DFT results

When Cu2SbTe3 in Cc, monoclinic is calculated with HSE06, the density of states within about 0.4 eV of the Fermi energy is 0.431 states/eV per atom.